Calculated properties

| compound | space group | system | theory | remark | result |
|---|---|---|---|---|---|
| In2Ga2AlAs3Sb2 | Cm | - | r²SCAN | - | average nearest-neighbor distance around Ga (CN = 4) 2.566 Å; average nearest-neighbor distance around In (CN = 4) 2.709 Å |
| AuCNb2 | R-3m | neutral Nb_i center, 28-atom host supercell | HSE | - | N(E) within ~0.4 eV of EF 0.394 states/eV per atom |
| Ba3Sc2O7 | I4/mmm | neutral Li interstitial, 60-atom cell, from the pure elements | DFT-LDA | doubtful: it includes the strain energy of another functional's geometry | energy of formation -2.6 eV |
| ZrNi8Zn3 | P3m1 | neutral Zn vacancy (next to 12 Ni and 4 Zn), 36-atom cell, from the pure elements | GGA-PBEsol | - | energy of formation 2.0 eV |
| (010) Ag2ScZn surface | Cmcm | 10.2 Å thick film | SG4 | - | N(E) within ~0.2 eV of EF 0.526 states/eV per atom |
| InNbO4 | P2/c | Li substituting for In, 1 in 8 | GGA-PBEsol | doubtful: the cell isn't fully relaxed | net magnetic moment of the simulation cell (spin only) 1.986 μ_B; maximum atom-resolved spin moment 0.129 μ_B |
| (001) NbSnTi2 surface | Cmcm | 4.7 Å thick film | GGA-PBEsol | doubtful: the cells may differ in a second way, such as a distortion that only some of them made, so their differences needn't come from the stated change | E_surf 1.8 J/m² |
| O9SnSr3Ti2 | P-3m1 | neutral V_Sr center (site 2 of 2), 30-atom host supercell, chemical potentials taken from the elemental phases | revTPSS | doubtful: it includes the strain energy of another functional's geometry | energy of formation 9.0 eV |